Computed values

formula	space group	system	method	remark	result
monoclinic GeSi6C	Pm	under uniaxial strain of +1.6% in the [010] direction	PBEsol	-	V/N 17.7 A^3/atom
Sn2Si2CGe3	R3m	-	r2SCAN	-	electronic density of states near the Fermi level (within about 0.2 eV) 0.158 states/eV per atom
tetragonal YSc2InN4	P4mm	at 2.5 gigapascals	PBE	-	a-axis length 3.287 Å; lattice parameter c 9.337 Å; D_calc 5.754 g/cc; average distance from each atom to its closest neighbor 2.236 Å; shortest Y–neighbor distance in the first coordination shell 2.330 Å; first-shell Y bond distance (max.) 2.433 Å
monoclinic MoTiAgAl6	P2	at 7.5 gigapascals	EAM (force field)	-	V/N 16.0 A^3/atom
rutile GeO2	-	-	PBE	-	harmonic mean of the directional hole effective masses 1.244 m0
tetragonal BaPtSi3	I4mm	under uniaxial strain of -0.5% in the [001] direction	PBEsol	without LO-TO splitting	highest optical phonon frequency at Γ 355 1/cm
Cu3VSe2S2	Cmm2	-2.4% biaxial strain in the (010) plane	PET-OMAD-S+D3(BJ) (machine-learned potential)	-	strain energy per atom 6.917 meV/atom; direction-averaged in-plane stress σip (positive for tension) -2.504 GPa
orthorhombic Fe2PtNi9	Cmmm	-	PBEsol	-	magnetization M 0.94 Bohr magnetons per atom